First-principles data

As measured, unstrained SiC (alpha, wurtzite, P63mc) has an electron mass of 0.6 m_e (300 K). Calculations on 8H-SiC (P63mc, #186) (-2.4% biaxial strain in the (11-20) plane, other dimensions held) with mBJ yield an electron band mass of 0.41 m_e.
Calculations on C3H9ClGe (P21/m, #11) (at 4 GPa) with GLLB-SC yield an electron band mass of 1.45 m_e.
With DFT (PBEsol), we obtain for ordered Sn0.2Ge0.2Si0.6 (Imm2, #44) (remark: doubtful: the gap is so narrow that the bands may be inverted) an electron band mass of 0.27 m_e.
With r2SCAN+D3(BJ)-ATM, we obtain for C18H10Cl2O2Te2 (P-1, #2) an electron band mass of 3.08 m_e.
Calculations on C24H28N2O4 (C2/c) (at 2 GPa) with HSE06+D3(BJ) yield an electron band mass of 1.34 m_e.
Calculations on Rb2UO4 (Cmmm) with r2SCAN+D4 (remark: doubtful) yield an electron band mass of 7.50 m_e.
With r2SCAN meta-GGA, we obtain for ordered Hf0.25Ti0.75O2 (Cm, #8) (+2% biaxial strain in the (001) plane) an electron band mass of 0.79 m_e.
Calculations on SrMgSn2O6 (strontium magnesium tin oxide) (R3, #146) with mBJ yield an electron band mass of 0.42 m_e.